{"compound": "natively oxidized Cu (modeled by Cu₂O(100), 5.6 μ-OH/nm²) vs amorphous SiO₂ (4.1 OH/nm²)", "system": "initial uptake of isopropoxodimethylaluminium with no inhibitor, partial pressure of the precursor: 10 Pa", "method": "transition-state theory on optB88-vdW//r2SCAN+rVV10 (no better than guessing on published processes)", "remark": "r2SCAN+rVV10 missed its lab check on sticking probabilities; first steps on ideal surfaces, not a film's selectivity; one patch of a glass that a learned potential made; the reference surface relaxed to a lower form; the slab has a lower form; this approach missed its lab check on selectivity; uptake on SiO2 may be too high", "log10(rate on oxidised Cu / rate on SiO₂) at 150 °C": 0.0, "log10(rate on oxidised Cu / rate on SiO₂) at 250 °C": 0.0, "log10(rate on oxidised Cu / rate on SiO₂) at 350 °C": 0.0}